Calculations on CaPtBi [F-43m] with r2SCAN+rVV10 yield a shear modulus of 29.4 GPa, an E of 78.0 GPa, a Poisson's ratio of 0.33, a density of 9.73 g/cm3, a bulk modulus of 75.6 GPa and a universal anisotropy index A^U of 0.31.
With DFT (r2SCAN), we obtain for Hf2PtAg3 [P4mm] a maximum spin moment within an atomic sphere of 0.18 μ_B.